Hg2NiF4 (Imma) was studied in DFT (r2SCAN), where its net magnetic moment μ equals 0.28 Bohr magnetons per atom.